Simulation summary

AgCuCdSnSeS3 in P1, triclinic (+3% biaxial strain in (010), no Poisson relaxation) was studied in r²SCAN+D3(BJ)-ATM, where its strain energy per atom equals 17.10 meV atom⁻¹ and its avg. in-plane stress (+ = tension) equals 3.680 GPa.
BaTa2O6 in P-31m, trigonal (biaxial ε∥ = +1.6%, (0001) plane) was studied in PET-OMat-S (machine-learned potential), where its strain energy per atom equals 6.815 meV atom⁻¹ and its avg. in-plane stress (+ = tension) equals 4.237 GPa.
ilmenite-type ZnTiO3 in R-3 (+2.4% biaxial strain in the (0001) plane) was studied in PBEsol, where its strain energy per atom equals 14.57 meV atom⁻¹ and its avg. in-plane stress (+ = tension) equals 9.342 GPa.
InAlN2 in I-42d, tetragonal (under uniaxial strain of -0.5% in the [001] direction) was studied in BEEF-vdW, where its strain energy per atom equals 0.126 meV atom⁻¹ and its uniaxial stress (tension positive) equals -0.593 GPa.
InAl4PAs4 in R3m (+3% biaxial strain in the (0001) plane, other dimensions held) was studied in PBEsol, where its strain energy per atom equals 21.07 meV atom⁻¹ and its avg. in-plane stress (+ = tension) equals 4.533 GPa.
Within PET-MAD-S 1.6 (machine-learned potential), Al5C3N in P63mc (+1.5% biaxial strain in the (10-10) plane) is found to have a strain energy per atom of 5.389 meV atom⁻¹ and an avg. in-plane stress (+ = tension) of 5.013 GPa.
tetragonal BaO2 in I4/mmm (+3% shear strain between [001] and [110]) was studied in r2SCAN, where its strain energy per atom equals 1.496 meV atom⁻¹ and its shear stress τ equals 0.934 GPa.
Within SevenNet-l3i5 (machine-learned potential), tetragonal SrC2 in I4/mmm, tetragonal (+2.4% biaxial strain in (110), no Poisson relaxation) is found to have a strain energy per atom of 9.590 meV atom⁻¹ and an avg. in-plane stress (+ = tension) of 3.081 GPa.
Within LDA, Li7TaO6 in R3, rhombohedral (biaxial ε∥ = +1.2%, (0001) plane) is found to have a strain energy per atom of 1.465 meV atom⁻¹ and an avg. in-plane stress (+ = tension) of 2.157 GPa.
infinite-layer LaNiO2 (-2.4% biaxial strain in (001), no Poisson relaxation) was studied in LDA+U (remark: doubtful), where its strain energy per atom equals 22.05 meV atom⁻¹ and its avg. in-plane stress (+ = tension) equals -12.45 GPa.
chalcopyrite AgAlS2 (+2.4% biaxial strain in (110), no Poisson relaxation) was studied in PET-OMat-S (machine-learned potential), where its strain energy per atom equals 10.52 meV atom⁻¹ and its avg. in-plane stress (+ = tension) equals 3.083 GPa.
HgMoO4 in C2/c (+1.2% biaxial strain in the (100) plane) was studied in r2SCAN, where its strain energy per atom equals 1.046 meV atom⁻¹ and its avg. in-plane stress (+ = tension) equals 0.989 GPa.
Within rVV10, InGa3Te2S2 in P3m1, trigonal ([1-100]–[11-20] shear strain: +2.25%) is found to have a strain energy per atom of 0.873 meV atom⁻¹ and a shear stress τ of 0.488 GPa.
K2Na2OSe in P4mm, tetragonal (biaxial ε∥ = +1.6%, (100) plane) was studied in PET-OMat-S (machine-learned potential), where its strain energy per atom equals 1.901 meV atom⁻¹ and its avg. in-plane stress (+ = tension) equals 0.767 GPa.
CsCdTlCl6 in P312, trigonal (+1.5% biaxial strain in (0001), no Poisson relaxation) was studied in MACE-MPA-0 (machine-learned potential), where its strain energy per atom equals 1.845 meV atom⁻¹ and its avg. in-plane stress (+ = tension) equals 0.517 GPa.
NiAs-type AlAs in P63/mmc, hexagonal (+2.4% biaxial strain in (0001), no Poisson relaxation) was studied in GFN1-xTB (tight binding) (remark: doubtful: it relaxed to a cell whose proportions differ from the given one's by over 8%), where its strain energy per atom equals 10.53 meV atom⁻¹ and its avg. in-plane stress (+ = tension) equals 3.999 GPa.